Computed values

Within transition-state theory on ωB97M-V//r2SCAN+rVV10, the reaction O-H* + Y(MeCp)3 → O-Y(MeCp)2* + MeCpH (Y(MeCp)3 = tris(methylcyclopentadienyl)yttrium) on amorphous HfO2 with 6.7 OH/nm² (1.19 nm² supercell, gas pressure 10 Pa) (remark: r2SCAN+rVV10 missed its lab check on sticking probabilities; a lower path may exist; one patch of a glass that a learned potential made) is found to have a log10 of the reverse rate constant in s⁻¹ at 250 °C of 7.9 and a log10 of the reactive sticking coefficient at 250 °C of -0.1.